V-W-Ru compound V₅WRu₄ (P4/mmm, tetragonal); r2SCAN; unit-cell edge length a: 3.004 angstrom; length of lattice vector c: 15.02 angstrom; crystal density: 10.33 g/cm3; average nearest-neighbour interatomic distance: 2.590 angstrom
Ga₆PSb₅ (Pmmm, orthorhombic); HSE06; calculated E_g: 0.0 eV
barium cobalt platinum nitride (Ba₂CoPtN) (P4/mmm, tetragonal); WC (remark: not the ground state; doubtful); average DOS within approximately ±0.2 eV of the Fermi level: 0.459 states/eV per atom
GaSiO₃ (P3̄1m, trigonal); MACE-MPA-0 (machine-learned potential); lowest zone-center optical phonon frequency (negative if imaginary): 174.6 1/cm
ZrTiV3Fe (R3m); PET-OMat-S (machine-learned potential); bulk modulus B: 151 GPa
Ti2NiZn5 (I4/mmm), +0.5% biaxial strain in the (110) plane; r2SCAN; average volume per atom: 14 Å^3/atom
MgCoSn2 (Cmcm); PET-OMat-S (machine-learned potential); enthalpy of formation: -0.1 eV per atom
LaPtAlO6 (P312), -3% biaxial strain in the (10-10) plane; r2SCAN; length of lattice vector c: 5.057 angstrom; crystal density: 6.735 g/cm3; average nearest-neighbour interatomic distance: 1.944 angstrom; smallest first-neighbour distance of lanthanum: 2.365 angstrom; maximum first-shell La–neighbour separation r_max: 2.432 angstrom; strain perpendicular to the (101̄0) plane: 2.965 %
lithium cobalt nitride (LiCoN) (Pmn2₁, orthorhombic), ε_biax = +4.5% in the (010) plane; MACE-MPA-0 (machine-learned potential); elastic strain energy: 12.12 meV atom⁻¹; average in-plane stress (tensile positive): 3.412 GPa
Ba₂FeTaO₆ (barium iron tantalate) (P4/mmm, tetragonal), constrained to the Sr₂FeTaO₆ lattice; mBEEF; average DOS within approximately ±0.2 eV of the Fermi level: 0.151 states/eV per atom; spin polarisation in the vicinity of the Fermi level: -67.69 %
UPt2Sn (P63/mmc), +2.4% biaxial strain in the (0001) plane; r2SCAN (remark: doubtful: the cell isn't fully relaxed); average DOS within approximately ±0.2 eV of the Fermi level: 1.564 states/eV per atom; spin polarisation in the vicinity of the Fermi level: 50.25 %; maximum spin magnetic moment on a single atom: 1.949 μ_B; elastic strain energy: 53.18 meV atom⁻¹; average in-plane stress (tensile positive): 4.041 GPa
corundum-type indium sesquioxide, ε_[11̄00] = -1.5%, uniaxial; EV93 (remark: doubtful); hole effective mass m_h* harmonically averaged over directions: 1.576 mₑ
Mn3CuAl4 (Pmmm), +1.2% biaxial strain in the (001) plane; PBEsol; calculated E_g: 0.0 eV
zirconium indium nitride (Zr₃InN₂) (P6₃/mmc, hexagonal), under 12 GPa pressure; TM; average DOS within approximately ±0.4 eV of the Fermi level: 0.466 states/eV per atom
CuNbSe3 (C2/m); HSE06; calculated direct gap E_g,dir: 0.600 eV
In2Al4P5Sb (P3m1), +1% biaxial strain in the (10-10) plane; N12-SX; calculated E_g: 0.9 eV
Pb₂CGe (R3m, rhombohedral), ε_[0001] = +0.75%, uniaxial; PET-OMat-S (machine-learned potential); average volume per atom: 26 Å^3/atom
CsTaI3 (P63/mmc); HSE06 (remark: doubtful: the k-mesh, or the interpolation on it, may be too coarse); average DOS within approximately ±0.2 eV of the Fermi level: 0.165 states/eV per atom
Ga2CuAgO4 (P-6m2); HSE06; elastic stiffness c33: 469.2 GPa; elastic stiffness c44: 19.29 GPa; Poisson's ratio (Voigt–Reuss–Hill average): 0.350
gallium aluminum arsenide (GaAl₂As₃) (P3m1, trigonal); PBEsol; elastic stiffness c33: 149.6 GPa; elastic stiffness c44: 31.66 GPa; Poisson's ratio (Voigt–Reuss–Hill average): 0.270; H_V (empirical estimate): 5.897 GPa; longitudinal sound velocity v_l (polycrystalline): 5.435 km s⁻¹; shear sound speed (polycrystalline): 3.051 km s⁻¹
Hf-Zr-Ag compound HfZr₂Ag (P4/mmm, tetragonal), ε_biax = -1% in the (110) plane; r2SCAN; average DOS within approximately ±0.2 eV of the Fermi level: 0.784 states/eV per atom; average Fermi velocity: 2.920 10⁵ m/s; elastic strain energy: 1.876 meV atom⁻¹; average in-plane stress (tensile positive): -1.450 GPa
Mn-Pd-Ni compound Mn₂Pd₃Ni₅ (P4/mmm, tetragonal); MACE-MPA-0 (machine-learned potential); Hill-averaged shear modulus G_H: 44.26 GPa; Young's modulus (Voigt–Reuss–Hill average): 120.7 GPa; elastic stiffness c11: 222.0 GPa; elastic stiffness c12: 71.36 GPa; elastic stiffness c13: 154.0 GPa; elastic stiffness c33: 173.9 GPa
Sn₂SeTe, two-dimensional (2D) nanosheet, -1% in-plane biaxial strain; r2SCAN; electron affinity χ: 3.3 eV
C4H5N3O2 (P1), +2% uniaxial strain along [010], other dimensions held; SOGGA (remark: doubtful); m_e*: 3.06 mₑ
C₄MnNTe₅ (C2/c, monoclinic); HSE06+D3(BJ); average DOS within approximately ±0.4 eV of the Fermi level: 0.251 states/eV per atom; spin polarisation in the vicinity of the Fermi level: -22.45 %
SnSi₆CGe₆ (R3m, rhombohedral); GFN1-xTB (tight binding); average DOS within approximately ±0.4 eV of the Fermi level: 0.106 states/eV per atom
Sn9C7 (P3m1); optB88-vdW; average DOS within approximately ±0.4 eV of the Fermi level: 0.270 states/eV per atom
CaCuFeGe2 (I-4m2); r2SCAN (remark: not the ground state; doubtful); enthalpy of formation: -0.3 eV per atom
TiTa₃C₂Si₂ (P3m1, trigonal); HSEsol (remark: without LO-TO splitting); highest phonon wavenumber at q = 0 (without LO–TO splitting): 685 1/cm
Sr2ZnPBi (P21/m); PBEsol; average volume per atom: 30 Å^3/atom
Mg2Hg3Te5 (I-4m2), +0.8% biaxial strain in the (001) plane; SevenNet-0 (machine-learned potential); elastic strain energy: 0.455 meV atom⁻¹; average in-plane stress (tensile positive): 0.249 GPa
Zn₂Ni₄CoFeC₂ (I4/mmm, tetragonal); HSE06; bulk modulus B: 225 GPa